- Zr3Cu4Al2 [C2/m]: r2SCAN meta-GGA 400–700 nm absorption cross section per volume of a sphere in water in the small-particle limit 18 μm²/μm³, 700–1350 nm absorption cross section per volume of a sphere in water in the small-particle limit 6.1 μm²/μm³